Computed values

A neutral missing Te atom (site 1 of 6) in Mo3 S2 Te6 W1 [Cm] (pure-element reservoirs, 24-atom supercell) was studied in rVV10, where its formation energy E_f equals 2.15 eV.
MnCu3Al6 [P3m1] was studied in DFT (PBEsol), where its cell parameter a equals 4.083 angstrom and its lattice constant c equals 10.03 angstrom.
Within BEEF-vdW, the (110) surface of Co4 Nb1 Ti5 [P4/mmm] (6.3 Å thin film) (remark: doubtful: it includes the strain energy of another functional's geometry) is found to have a surface energy per unit area of 2.00 J/m².
Within r2SCAN meta-GGA, Ta substituting for Sc in Sc2C [P-3m1] (1 in 18) is found to have a cell parameter a of 3.309 angstrom, a lattice constant c of 5.595 angstrom, an average distance from the impurity site to the 3 nearest atoms of 2.097 angstrom and a relative change in volume per atom of -1.966 %.
Within WC, C1 O1 Ti2 [P4/mmm] is found to have an average DOS within approximately ±0.4 eV of the Fermi level of 0.457 states/eV per atom.
Within HISS+SOC, Li2Ba2ZrS5 [C2/m] is found to have a calculated bandgap of 2.30 eV.
Mg2IrSi2 [P4/mbm] was studied in DFT (PBEsol) (remark: without LO-TO splitting), where its ω_max(Γ) equals 467 1/cm.
The (010) surface of nickel tungstate [P21/c] (9.3 Å thin film) was studied in HSE06 hybrid DFT, where its maximum spin magnetic moment on a single atom equals 1.730 μ_B.
Within HSE06 hybrid DFT, the (010) surface of Sb1 Sc3 Se2 [C2/c] (11.7 Å thin film) is found to have a calculated bandgap of 0.00 eV.
Within HISS+SOC, the (10-10) surface of K4ZnSb2 [R-3m] (5.1 Å film) is found to have a calculated direct gap E_g,dir of 0.738 eV.
Within HSE12, Ga3Al4As7 [Imm2] is found to have a calculated largest spacing between adjacent energy levels near the Fermi level of 2.277 eV and a calculated E_LUMO − E_HOMO of 2.277 eV.
Within DFT (PBEsol), Ru2OsP12 [P1] is found to have a G_VRH of 112.4 GPa, a VRH Young's modulus of 275.6 GPa, an ω_max(Γ) of the simulation cell of 529.0 1/cm, a median photon energy of the optical transitions of 3.957 eV, an energy of mixing ΔE_mix (reference states: OsP4 and RuP4, both in space group P-1) of 0.590 meV per atom and a Voigt-Reuss-Hill Poisson ratio ν_VRH of 0.226.
Measurements on HgSe (F-43m) find an ionisation energy of 5.8 eV (photoelectric threshold). A two-dimensional crystal of mercury selenide [Pnma] (3 ML) was studied in HISS, where its ionization energy equals 5.81 eV.
Ag1 Au1 Sc1 Y1 [P4mm] was studied in r2SCAN meta-GGA, where its cell parameter a equals 3.491 angstrom, its lattice constant c equals 7.043 angstrom, its ρ_calc equals 8.484 g/cm3, its ⟨d_NN⟩ equals 2.971 angstrom and its shortest interatomic distance equals 2.907 angstrom.
Within HISS+SOC, the (100) surface of Al2 Ta3 [P4/mbm] (6.9 Å thin film) is found to have a work function of 4.34 eV.
Within r2SCAN meta-GGA, Pd2 Si1 Y2 [C2/m] is found to have a cell parameter a of 6.986 angstrom, a cell length b of 8.506 angstrom, a lattice constant c of 4.273 angstrom, a ρ_calc of 6.920 g/cm3, a ⟨d_NN⟩ of 2.705 angstrom and an avg. distance from Pd to its 10 NNs of 2.866 angstrom.